Simulation summary

compound & symmetry & system & method & remark & result \\
\hline
zircon-type HfSiO$_4$ & - & As hopping between interstitial positions, path: the lowest for long-range travel, charge +3 & HSE06 & not checked against measurements & E$_{mig}$ 1.49 eV \\
Ru1 Si1 & #221 & La diffusing by the vacancy mechanism, on Si's site, paired with a vacancy of Si & PBEsol on r²SCAN geometries & not checked against measurements; activation energies built on it missed their lab check & migration barrier in all three dimensions 1.64 eV; highest transition-state energy among the impurity hops, referenced to the ground-state impurity–vacancy complex 0.94 eV \\
Ru2Al3 & I4/mmm & Ag migration by the vacancy mechanism, on Al's site, paired with a vacancy of Al & r2SCAN & not checked against measurements; an upper bound; activation energies built on it missed their lab check & E$_m$ in the (001) plane 1.13 eV; upper bound on the 3D migration barrier 2.73 eV; highest transition-state energy among the impurity hops, referenced to the ground-state impurity–vacancy complex 0.16 eV \\
C1 W2 & #162 & Ga hopping between interstitial positions & PBEsol on r²SCAN geometries & not checked against measurements & E$_m$ in the (001) plane 1.36 eV; migration barrier in all three dimensions 2.69 eV; formation energy of the highest transition state for Ga migration, referenced to bulk Ga 5.91 eV \\
diffusion of the Co vacancy along the coincidence interface of B20 CoSi(001) with Ti(0001) & - & matched at 6:15 surface cells, rotated by 0°, Ti strained by 3.4% and -0.5% & r2SCAN & this method missed its lab check; an idealized interface; metastable, as the host can rebuild around the defect; the host has moments that may be an artifact; not relaxed in its magnetic state; r2SCAN probably overstates its magnetism; the interface was relaxed in a higher electronic state & activation energy for migration along [100] 2.57 eV; activation energy for migration along [010] 3.01 eV \\
ZrSiO4 & I41/amd & Cl migration by the vacancy mechanism, path: the lowest for long-range travel, on O's site, paired with a vacancy of O, charge +1 & HSE06 & not checked against measurements & E$_{mig}$ 4.25 eV; ΔV$_m$ (> 0 if the migration barrier rises under compression) 0.2 Å^3; rate of change of the diffusion barrier with equibiaxial tensile strain in the (001) plane -51 meV/%; minimum strain derivative of the migration barrier over orientations, uniaxial stress along [100] (tensile strain positive) -144 meV/%; max. dE_m/dε over orientations (uniaxial stress ∥ [100], tensile ε > 0) 95 meV/% \\
Al2 Au1 & #225 & Cu diffusing by the vacancy mechanism, on Al's site, paired with a vacancy of Al & PBEsol on r²SCAN geometries & not checked against measurements; an upper bound; activation energies built on it missed their lab check & migration barrier in all three dimensions 0.96 eV; highest transition-state energy among the impurity hops, referenced to the ground-state impurity–vacancy complex 0.63 eV \\
Si3 Ti5 & #193 & Hf diffusing by the vacancy mechanism, on Ti's site, paired with a vacancy of Ti & PBEsol on r²SCAN geometries & not checked against measurements; a structure wasn't relaxed in its final electronic state; activation energies built on it missed their lab check & E$_m$ along [001] 2.89 eV; upper bound on the 3D migration barrier 3.68 eV; highest transition-state energy among the impurity hops, referenced to the ground-state impurity–vacancy complex 2.77 eV \\